{"formula": "Cu Σ3(112) grain boundary with S substituted at the loose site", "xc": "r²SCAN", "segregation energy per defect [eV]": -0.29, "excess volume [Å]": 1.16}
{"formula": "W Σ3(112) grain boundary with Si substituted at the loose site", "xc": "HSE06 (our DFT code, on a learned potential's structure, mesh ang: 24)", "segregation energy per defect [eV]": -0.31}
{"formula": "Σ5(210) grain boundary in copper with carbon atoms occupying interstices 1 and 2", "xc": "r²SCAN (VASP, on a learned potential's structure, coarse mesh)", "segregation energy per defect [eV]": -1.39, "boundary energy [J/m²]": -2.11}
{"formula": "a Σ13(510) grain boundary in Mo with S for its roomy atom", "xc": "r²SCAN (VASP, on a learned potential's structure, coarse mesh)", "segregation energy per defect [eV]": -0.87}
{"formula": "Ir Σ13(320) GB + S_Ir (open site)", "xc": "r²SCAN", "segregation energy per defect [eV]": -2.56, "excess volume [Å]": 1.10}
{"formula": "Co Σ11(113) with H_i at GB site 1", "xc": "LDA (VASP, mesh ang: 32)", "segregation energy per defect [eV]": -0.1}
{"formula": "(11-22) ruthenium grain boundary containing an interstitial carbon impurity in cavity 1", "xc": "r²SCAN", "segregation energy per defect [eV]": -1.01, "boundary energy [J/m²]": 0.1, "excess volume [Å]": 0.290}
{"formula": "(10-14) ruthenium grain boundary containing an interstitial sulfur impurity in cavity 1", "xc": "r²SCAN (VASP, on a learned potential's structure, cutoff ev: 450, mesh ang: 32, semicore: True)", "segregation energy per defect [eV]": -2.67}